When anatase TiO2 with 4 interstitial H and 1 Ti vacancy in 8 formula units (lowest-energy configuration found, zero stress) is calculated with HSE06 on r2SCAN+rVV10 geometries (remark: the same calculation in r2SCAN+rVV10 missed its lab check; these methods wrongly put other TiO2 phases below rutile), the energy with the rutile phase taken as zero is -61.2 meV per formula unit.
We ran r2SCAN+rVV10 on brookite TiO2 with 2 Sc for Ti and 1 O vacancy in 8 formula units (lowest arrangement found, stress-free) (remark: this method missed its lab check; these methods wrongly put other TiO2 phases below rutile; the brookite cell's phonons weren't tested) and found that its energy with the rutile phase taken as zero is 11.7 meV per formula unit.
When anatase TiO2 with 2 Mg for Ti and 4 Ta for Ti in 12 formula units (lowest arrangement found, stress-free) is calculated with r2SCAN+rVV10 (remark: this method missed its lab check; these methods wrongly put other TiO2 phases below rutile), the energy with the rutile phase taken as zero is 19.4 meV per formula unit.
We ran DFT-LDA on anatase TiO$_{2}$ co-doped with 2 Y substituting for Ti and 2 interstitial Li per 8 formula units (lowest-energy configuration found, zero stress) (remark: the same calculation in r2SCAN+rVV10 missed its lab check; the anatase cell is partly reconstructed; these methods wrongly put other TiO2 phases below rutile) and found that its energy with the rutile phase taken as zero is -74.4 meV per formula unit.
We ran DFT-LDA on anatase TiO2 with 6 Sn for Ti in 8 formula units (one quasi-random cell, stress-free) (remark: the same calculation in r2SCAN+rVV10 missed its lab check; these methods wrongly put other TiO2 phases below rutile) and found that its energy with the rutile phase taken as zero is 161.6 meV per formula unit.
We ran HSE06 on r2SCAN+rVV10 geometries on an α-PbO$_{2}$-type (TiO$_{2}$)_16 cell with Ca occupying 1 and Ta occupying 2 of the Ti positions (lowest-energy configuration found, zero stress) (remark: the same calculation in r2SCAN+rVV10 missed its lab check; the rutile cell can't hold a distortion that may lower it; these methods wrongly put other TiO2 phases below rutile; the α-PbO2-type cell's phonons weren't tested) and found that its energy with the rutile phase taken as zero is -26.5 meV per formula unit.
When TiO$_{2}$ (anatase, 8 f.u.) with Ti partially replaced by 2 In and 2 Sb (lowest-energy configuration found, zero stress) is calculated with DFT (PBEsol) (remark: the same calculation in r2SCAN+rVV10 missed its lab check; these methods wrongly put other TiO2 phases below rutile), the energy with the rutile phase taken as zero is 60.9 meV per formula unit.
We ran DFT-LDA on an anatase TiO$_{2}$ supercell of 16 formula units with 2 Ti replaced by Al and 1 O vacancy (lowest-energy configuration found, zero stress) (remark: the same calculation in r2SCAN+rVV10 missed its lab check; these methods wrongly put other TiO2 phases below rutile) and found that its energy with the rutile phase taken as zero is 7.1 meV per formula unit.
We ran HSE06 on r2SCAN+rVV10 geometries on an anatase TiO$_{2}$ supercell of 16 formula units with 2 Ti replaced by Y and 1 O vacancy (lowest-energy configuration found, zero stress) (remark: the same calculation in r2SCAN+rVV10 missed its lab check; the rutile cell is partly reconstructed; the rutile cell can't hold a distortion that may lower it; the anatase cell is probably only metastable; these methods wrongly put other TiO2 phases below rutile) and found that its energy with the rutile phase taken as zero is -77.3 meV per formula unit.
We ran DFT (PBEsol) on In-substituted TiO$_{2}$ in the brookite phase (2 In replacing Ti, 1 O vacancy, 8-f.u. cell) (lowest-energy configuration found, zero stress) (remark: the same calculation in r2SCAN+rVV10 missed its lab check; these methods wrongly put other TiO2 phases below rutile; the brookite cell's phonons weren't tested) and found that its energy with the rutile phase taken as zero is -7.9 meV per formula unit.
We ran r2SCAN+rVV10 on an α-PbO$_{2}$-type (TiO$_{2}$)_16 cell with Al occupying 1 and P occupying 1 of the Ti positions (lowest-energy configuration found, zero stress) (remark: this method missed its lab check; the rutile cell can't hold a distortion that may lower it; these methods wrongly put other TiO2 phases below rutile; the α-PbO2-type cell's phonons weren't tested) and found that its energy with the rutile phase taken as zero is -5.5 meV per formula unit.
When anatase-type TiO$_{2}$ doped with 1 Ti-site La and 1 O-site Cl per 8 formula units (lowest-energy configuration found, zero stress) is calculated with DFT-LDA (remark: the same calculation in r2SCAN+rVV10 missed its lab check; the anatase cell is partly reconstructed; these methods wrongly put other TiO2 phases below rutile), the energy with the rutile phase taken as zero is 70.3 meV per formula unit.
When Ti-site-substituted TiO$_{2}$ of α-PbO$_{2}$ type containing 1 Hf per 8-formula-unit cell (at zero stress) is calculated with r2SCAN+rVV10 (remark: this method missed its lab check; these methods wrongly put other TiO2 phases below rutile; the α-PbO2-type cell's phonons weren't tested), the energy with the rutile phase taken as zero is -41.4 meV per formula unit.
We ran DFT (PBEsol) on anatase TiO2 with 1 Al for Ti and 1 V for Ti in 8 formula units (lowest arrangement found, stress-free) (remark: the same calculation in r2SCAN+rVV10 missed its lab check; these methods wrongly put other TiO2 phases below rutile) and found that its energy with the rutile phase taken as zero is -21.8 meV per formula unit.
When baddeleyite-type TiO2 with 6 Zr for Ti in 8 formula units (one SQS supercell, lattice and ions fully relaxed) is calculated with DFT-LDA (remark: not checked against measurements; these methods wrongly put other TiO2 phases below rutile; the baddeleyite-type cell's phonons weren't tested), the energy with the rutile phase taken as zero is -209.4 meV per formula unit.
When brookite TiO2 with 2 Mg for Ti and 2 O vacancies in 8 formula units (lowest-energy configuration found, zero stress) is calculated with DFT (PBEsol) (remark: the same calculation in r2SCAN+rVV10 missed its lab check; the rutile cell is probably only metastable; the brookite cell is partly reconstructed; these methods wrongly put other TiO2 phases below rutile; the brookite cell's phonons weren't tested), the energy with the rutile phase taken as zero is -138.6 meV per formula unit.